Formula	Symmetry	Method	Remark	Energy relative to the composition-weighted average of La₂TeSeH₂ and La₂TeSeF₂ in their P6̄m2 forms [meV per atom]
La4Te2Se2HF3	Cm	optB86b-vdW	doubtful: it includes the strain energy of another functional's geometry	2.855